{"formula": "AlLaTe2", "sg": "Pm", "case": "-3.6% strain applied along the [001] axis", "xc": "r²SCAN", "remark": "without LO-TO splitting", "top optical phonon [cm⁻¹]": 292}